1. BaZrO3(100) on top of GaAs(100), coincidence cell 2: r2SCAN+rVV10 with HSE06 band edges valence band step from the substrate to the film -2.43 eV, conduction band step from the substrate to the film 0.942 eV
2. SrS(100) on top of BaMg2Sb2(0001): r2SCAN+rVV10 with HSE06 band edges valence band step from the substrate to the film -2.00 eV, conduction band step from the substrate to the film 0.254 eV